First-principles data

RPBE//rev-vdW-DF2 run on reaction Mo(C6H6)2* → Mo(cyclo[CCHCHCHCHCH])(C6H6)* + H* on Si-terminated tetragonal MoSi2(112) precovered with 4.8 H per nm², 1.65 nm² cell (remark: the surface itself rearranges) finished: activation barrier from the adsorbed reactant = 1.90 eV
r²SCAN+rVV10//rev-vdW-DF2 run on reaction Ru(Me-amd)2(CO)2* → Ru(Me-amd)2(CO)* + CO* on Ru(10-15) precovered with 5.9 CH3 per nm², 1.69 nm² cell, Me-amd: N,N'-dimethylacetamidinate (remark: the same calculation in rev-vdW-DF2 missed its lab check on clean surfaces' barriers; the layer rearranges into a higher form than its reference, and a lower one may exist; the saddle has no imaginary mode on a rigid slab; the search may have missed a lower arrangement of the layer) finished: activation barrier from the adsorbed reactant = 0.54 eV
optB88-vdW//rev-vdW-DF2 run on reaction Al(N(CH3)2)3* → Al(N(CH3)2)2* + N(CH3)2* on Al-terminated RuAl(100) precovered with 14.9 Al per nm², 1.61 nm² cell (remark: the same calculation in rev-vdW-DF2 missed its lab check on clean surfaces' barriers; the surface itself rearranges; the layer is metastable) finished: activation barrier from the adsorbed reactant = 0.98 eV
RPBE//rev-vdW-DF2 run on elementary step *SiH2I2 → *SiHI2 + *H on Si-terminated C54-TiSi2(111) in the presence of 3.7 preadsorbed N(CH3)2 per nm², 1.36 nm² cell (remark: it may split as it lands; the reactant is unbound in this method, so this means little) finished: activation barrier from the adsorbed reactant = 1.41 eV
rev-vdW-DF2 run on AlI2(a) → AlI(a) + I(a) on the Al-terminated (10-11) face of Ni2Al3 (remark: this method missed its lab check) finished: activation barrier from the adsorbed reactant = 0.12 eV
RPBE//rev-vdW-DF2 run on ligand release Al(N(CH3)2)(CH3O)* → Al(CH3O)* + N(CH3)2* on the Al-terminated D023 ZrAl3(110) slab finished: activation barrier from the adsorbed reactant = 0.84 eV
r²SCAN+rVV10//rev-vdW-DF2 run on reaction Hf(cyclo[C(CH2)CHCHCHCH])* → Hf* + cyclo[C(CH2)CHCHCHCH]* on Si-terminated HfSi(210) (axes b < c < a) (remark: the same calculation in rev-vdW-DF2 missed its lab check) finished: activation barrier from the adsorbed reactant = 3.17 eV
r²SCAN+rVV10//rev-vdW-DF2 run on surface reaction Hf(NH2)F_ads → HfF_ads + NH2_ads at the Hf/N-terminated (100) surface of HfN (remark: the same calculation in rev-vdW-DF2 missed its lab check) finished: activation barrier from the adsorbed reactant = 1.61 eV
rev-vdW-DF2 run on surface reaction HCOOH* → CHOH* + O* over Rh(111) at a Me-amd coverage of 2.5 per nm², 1.57 nm² cell, Me-amd: N,N'-dimethylacetamidinate (remark: this method missed its lab check on clean surfaces' barriers; the barrier may be too high, as the path starts above the reactants' lowest state) finished: activation barrier from the adsorbed reactant = 1.06 eV, reverse activation barrier from the separately adsorbed products = 0.86 eV
r²SCAN+rVV10//rev-vdW-DF2 run on reaction Ir(EtCp)(CO)2* → Ir(EtCp)(CO)* + CO* on Ir(111) precovered with 7.4 O per nm², 1.61 nm² cell (remark: the same calculation in rev-vdW-DF2 missed its lab check on clean surfaces' barriers; the saddle has no imaginary mode on a rigid slab) finished: activation barrier from the adsorbed reactant = 0.52 eV, energy of the transition state relative to the gas-phase reactant = -2.11 eV
optB88-vdW//rev-vdW-DF2 run on SiH2Cl2* → SiH2Cl* + Cl* on CoSi(100) (Co/Si-terminated) with 3.2 nm⁻² of preadsorbed N,N'-dimethylacetamidinate, 1.56 nm² cell, Me-amd: N,N'-dimethylacetamidinate (remark: the same calculation in rev-vdW-DF2 missed its lab check on clean surfaces' barriers; it may split as it lands; the layer has a lower arrangement that the search missed) finished: activation barrier from the adsorbed reactant = 0.47 eV
rev-vdW-DF2 run on surface reaction MoF5_ads → MoF4_ads + F_ads on Mo(110) with 10.7 × 10¹⁴ cm⁻² of preadsorbed O, 1.12 nm² cell (remark: this method missed its lab check on clean surfaces' barriers; the layer rearranges into a higher form than its reference, and a lower one may exist; an adsorbed state may be short-lived; it may split as it lands; the layer has a lower arrangement that the search missed; the barrier may be too high, as the path starts above the reactants' lowest state) finished: activation barrier from the adsorbed reactant = 0.99 eV
rev-vdW-DF2 run on the reaction PtF* → Pt* + F* on Pt(111) (remark: this method missed its lab check) finished: activation barrier from the adsorbed reactant = 1.09 eV
rev-vdW-DF2 run on the reaction Mo(NH3)P(PF3)4* → Mo(NH3)(PF3)4* + P* on Mo/N-terminated β-Mo2N(001) (remark: this method missed its lab check) finished: activation barrier from the adsorbed reactant = 0.82 eV
r²SCAN+rVV10//rev-vdW-DF2 run on the reaction SiH4* → SiH3* + H* on Si-terminated Mo3Si(110) precovered with 8.9 Cl per nm², 1.35 nm² cell (remark: the same calculation in rev-vdW-DF2 missed its lab check on clean surfaces' barriers; the layer rearranges into a higher form than its reference, and a lower one may exist) finished: activation barrier from the adsorbed reactant = 1.10 eV, reverse activation barrier from the separately adsorbed products = 0.63 eV, energy of the transition state relative to the gas-phase reactant = 0.85 eV
RPBE//rev-vdW-DF2 run on the reaction AlH3(N(CH3)3)* → AlH3* + N(CH3)3* on Al/Rh-terminated RhAl(110) precovered with 15.8 Al per nm², 1.01 nm² cell (remark: the surface itself rearranges; an adsorbed state may be short-lived; the barrier may be too high, as the path starts above the reactants' lowest state) finished: activation barrier from the adsorbed reactant = 0.58 eV
r²SCAN+rVV10//rev-vdW-DF2 run on reaction AlCpI2* → AlCpI* + I* on Al/Cu-terminated η2-CuAl(001) (axes b < c < a) (remark: the same calculation in rev-vdW-DF2 missed its lab check; an adsorbate's ring lies on the surface, and has nearly left its metal; the barrier may be too low, as DFT didn't follow the whole path) finished: activation barrier from the adsorbed reactant = 0.37 eV
optB88-vdW//rev-vdW-DF2 run on the reaction Ti(N(CH3)2)Cl* → TiCl* + N(CH3)2* on N/Ti-terminated TiN(100) (remark: the same calculation in rev-vdW-DF2 missed its lab check; an earlier saddle may be higher) finished: activation barrier from the adsorbed reactant = 1.80 eV
RPBE//rev-vdW-DF2 run on CHC* dissociation into C2* + H* on ScSi(010) (Sc/Si termination, c < a < b setting) finished: activation barrier from the adsorbed reactant = 0.98 eV
rev-vdW-DF2 run on reaction SiH3N(CH3)2* → SiH2N(CH3)2* + H* on Si-terminated PtSi(011) (axes b < a < c) precovered with 3.8 N(CH3)2 per nm², 1.58 nm² cell (remark: this method missed its lab check on clean surfaces' barriers) finished: activation barrier from the adsorbed reactant = 0.30 eV
RPBE//rev-vdW-DF2 run on AlCl3(ad) → AlCl2(ad) + Cl(ad) on Al/Co-terminated CoAl(110) precovered with PF3 at 3.3 × 10¹⁴ cm⁻², 0.91 nm² cell (remark: further bonds break past the saddle) finished: activation barrier from the adsorbed reactant = 0.43 eV, energy of the transition state relative to the gas-phase reactant = 0.19 eV, energy of the transition state less that on the clean surface, both relative to the gas = 0.68 eV
RPBE//rev-vdW-DF2 run on reaction Al(N(CH3)2)3* → Al(N(CH3)2)2* + N(CH3)2* on Al/Ni-terminated NiAl(110) precovered with 6.1 Cl per nm², 1.64 nm² cell (remark: the layer rearranges into a higher form than its reference, and a lower one may exist; the search may have missed a lower arrangement of the layer; the reactant is unbound in this method, so this means little) finished: activation barrier from the adsorbed reactant = 0.65 eV
r²SCAN+rVV10//rev-vdW-DF2 run on reaction SiH3N(CH3)2* → N(CH3)2* + SiH3* on Si-terminated IrSi(011) (axes b < a < c) precovered with 19.1 Ir per nm², 1.57 nm² cell (remark: the same calculation in rev-vdW-DF2 missed its lab check on clean surfaces' barriers; it may split as it lands; only an estimate, as no saddle converged; a reactant or product has no intact minimum; further bonds break past the saddle) finished: activation barrier from the adsorbed reactant = 0.01 eV
optB88-vdW//rev-vdW-DF2 run on the reaction Si2H6* → SiH3SiH2* + H* on Ni/Si-terminated NiSi(111) precovered with 1.9 dmap per nm², 1.54 nm² cell, dmap: 1-dimethylamino-2-propoxide (remark: the same calculation in rev-vdW-DF2 missed its lab check on clean surfaces' barriers; an adsorbed state may be short-lived; the layer has a lower arrangement that the search missed; the surface itself rearranges) finished: activation barrier from the adsorbed reactant = 0.06 eV